DFT results

formula; theory; remark; adatom adsorption energy E_ads (gas-phase atom as zero, negative if bound) [eV]
one adsorbed Sb atom on an Cu(111) substrate; RPBE; not checked against measurements; -2.595
single copper adatom on Ru(0001) whose surface layer is a quarter In; RPBE; "the same calculation in r2SCAN+rVV10 missed its lab check on metal adatoms; the added element's arrangement is assumed"; -2.694